First-principles data

amorphous Al2O3 with 7.2 F/nm², reaction Al* + F* + Sn(acac)2(g) → Al(acac)* + SnF(acac)(g) at a top Al atom (originally bonded to 2 O and 2 F), 1.11 nm² supercell | HSE06-D3(BJ)//r²SCAN+rVV10 (remark: not checked against measurements; one patch of a glass that a learned potential made; the surface is metastable, as it has a lower form) | reaction energy for uptake of the ligand -0.99 eV
Cl-terminated (-111) surface of monoclinic HfO2 with 9.2 Cl atoms per nm², reaction Hf(acac)3* + Cl* + Hacac(g) → Hf(acac)4* + HCl(g) at a top Hf atom (originally bonded to 4 O and 3 Cl), 1.31 nm² supercell | rev-vdW-DF2//r²SCAN+rVV10 (remark: not checked against measurements; a state may be metastable; crowded by its periodic images; includes the strain of a crowded layer; may include a rearrangement of the surface) | reaction energy for uptake of the ligand 0.21 eV